We ran r²SCAN on Ba2AgO2F2 (space group I4/mmm) and found that its plasma frequency is 3.11 eV, its rms Fermi velocity is 8.87 ×10⁵ m/s, its resistivity times mean free path is 44.9 ×10⁻¹⁶ Ω m², its lowest plasma frequency is 0.01 eV, its highest plasma frequency is 3.81 eV and its resistivity times mean free path along best axis is 29.9 ×10⁻¹⁶ Ω m². We ran r²SCAN on NbVNi6 (space group No. 25) and found that its plasma frequency is 3.11 eV, its rms Fermi velocity is 2.34 ×10⁵ m/s, its resistivity times mean free path is 13.7 ×10⁻¹⁶ Ω m², its lowest plasma frequency is 2.57 eV, its highest plasma frequency is 3.42 eV and its resistivity times mean free path along best axis is 11.1 ×10⁻¹⁶ Ω m².